First-principles data

As1 Mn2 Ni2 Si1 [P-6, No. 174] / r²SCAN / crystal density 7.12 g/cc / decomposition energy ΔE_d (compound minus competing phases) 25 meV/atom / E_coh per atom 4.35 eV/atom / DOS at the Fermi level 0.38 per eV per atom
mullite-type Bi₂Fe₄O₉ / r²SCAN / crystal density 6.41 g/cc / decomposition energy ΔE_d (compound minus competing phases) -1 meV/atom / E_coh per atom 4.81 eV/atom; vs experimental value: density 6.51 g/cm³ (orthorhombic, ceramic)